Computed values

ordered Hg0.5Zn0.5S (R3m), neutral antisite Zn on the Hg sublattice, 28-site supercell, all Δμ = 0 relative to the elemental phases by TM (remark: doubtful: it includes the strain energy of another functional's geometry) -> E_form -1.35 eV
CaPb4S5 (I4/m), neutral Pb interstitial, 30-atom cell, from the pure elements by LDA -> E_form 3.25 eV
CCo2HfSi (Cmcm), neutral antisite Hf on the Co sublattice, 30-site supercell, all Δμ = 0 relative to the elemental phases by r2SCAN+rVV10 -> E_form 1.92 eV
AgZr5 (P4/mmm), neutral missing Zr atom (site 1 of 3), supercell of 24 atoms, under silver-rich conditions by r²SCAN -> E_form 2.28 eV
B2K2S7 (P-1), neutral missing S atom (site 2 of 4), 44-site supercell, all Δμ = 0 relative to the elemental phases by HSE (remark: doubtful: it includes the strain energy of another functional's geometry) -> E_form 0.81 eV
HfTi5C3N3 (P4mm), neutral C-on-N antisite (site 3 of 3), 48-atom cell, from the pure elements by HSE (remark: doubtful: it includes the strain energy of another functional's geometry) -> E_form 1.29 eV
Cl6LiPbRb (P312), neutral Kr in an interstitial position, 27-site supercell, all Δμ = 0 relative to the elemental phases by r²SCAN -> E_form 0.53 eV
TlZnCl3 (Cc), neutral Zn-on-Tl antisite, 30-atom cell, from the pure elements by GGA-PBEsol -> E_form 1.98 eV
Fe15Ni (Pm-3m), neutral missing Fe atom (site 1 of 4), supercell of 32 atoms, under nickel-rich conditions by GGA-PBEsol -> E_form 2.01 eV
NbOsSb (F-43m), neutral interstitial Os, 24-site supercell, all Δμ = 0 relative to the elemental phases by WC (remark: doubtful: it includes the strain energy of another functional's geometry) -> E_form 2.85 eV
TaNb2Mo3 (Pmma), neutral Nb-on-Ta antisite, 24-atom cell, from the pure elements by HSE (remark: doubtful: it includes the strain energy of another functional's geometry) -> E_form 0.04 eV
La2MgOY (P4/mmm), neutral missing La atom, 30-site supercell, all Δμ = 0 relative to the elemental phases by PET-MAD-S 1.6 (machine-learned potential) -> E_form 1.66 eV
Ge6Sn (P-1), neutral missing Ge atom (site 4 of 6), supercell of 28 atoms, under germanium-rich conditions by LDA (remark: doubtful: a label or description may not fit the structure that was computed) -> E_form 1.68 eV
S4Sb6Te5, neutral missing Sb atom (site 5 of 6) in a sheet, 30-site supercell, all Δμ = 0 relative to the elemental phases by GGA-PBEsol -> E_form 1.58 eV
CoH6LiNa2 (P-3m1), neutral antisite Li on the Co sublattice, 60-site supercell, all Δμ = 0 relative to the elemental phases by GGA-PBEsol -> E_form 4.82 eV
BaP2Zr (R-3m), neutral missing Zr atom, 28-site supercell, all Δμ = 0 relative to the elemental phases by r²SCAN -> E_form 7.68 eV
C3Hf3NZr (Cm), neutral missing N atom (next to 3 Hf and 3 Zr), 48-site supercell, all Δμ = 0 relative to the elemental phases by r2SCAN+SOC (remark: doubtful: it includes the strain energy of another functional's geometry) -> E_form 3.41 eV
Zn3GaAl12 (P4/mmm), neutral Ga-on-Al antisite (site 5 of 5), 32-atom cell, from the pure elements by r²SCAN -> E_form 0.18 eV
InNi6Sn (P4/mmm), neutral missing In atom, 32-site supercell, all Δμ = 0 relative to the elemental phases by LDA (remark: doubtful: it includes the strain energy of another functional's geometry) -> E_form 3.59 eV
Cd5ZnS3Se3 (Pm), neutral Cd vacancy (site 1 of 5), 24-atom cell, from the pure elements by SG4 -> E_form 3.48 eV
Ag2AlSc4Zn (R-3m), neutral missing Ag atom, 32-site supercell, all Δμ = 0 relative to the elemental phases by r2SCAN+SOC (remark: doubtful: it includes the strain energy of another functional's geometry) -> E_form 1.45 eV
GaGeMg2 (P2_1/m), neutral interstitial Ga, 32-site supercell, all Δμ = 0 relative to the elemental phases by HSE (remark: doubtful: it includes the strain energy of another functional's geometry) -> E_form 1.50 eV
CuGaMg3Y3Zn (P3), neutral interstitial Ga, 27-site supercell, all Δμ = 0 relative to the elemental phases by PET-OMAD-S (machine-learned potential) -> E_form 0.25 eV
Au2GaTi (P4/mmm), neutral missing Ga atom, 32-site supercell, all Δμ = 0 relative to the elemental phases by PET-OMat-S (machine-learned potential) -> E_form 0.21 eV